| Formula | Symmetry | System | Method | Calculated energy band gap [eV] |
|---|---|---|---|---|
| BaZnAsF | P4/nmm | (100) surface, 6.3 Å film | PBEsol | 0.60 |
| β-platinum(II) iodide | - | - | PBEsol | 0.99 |